crystal & symmetry & method & result \\
\hline
Ca$_{2}$Ni$_{3}$GaGe$_{4}$ & P$\bar{4}$m2, no. 115 & r²SCAN & field gradient Vzz (Ca) 1.38 ×10²¹ V/m²; field gradient's asymmetry (Ca) 0.47; quadrupole coupling size (Ca) 1.36 MHz; highest NQR line (Ca) 0.285 MHz; field gradient Vzz (Ga) -2.55 ×10²¹ V/m²; field gradient's asymmetry (Ga) 0.00 \\
La$_{5}$CoAu$_{2}$ & Pbam, no. 55 & r²SCAN & field gradient Vzz (Co) -9.38 ×10²¹ V/m²; field gradient's asymmetry (Co) 0.68; quadrupole coupling size (Co) 95.3 MHz; highest NQR line (Co) 19.4 MHz \\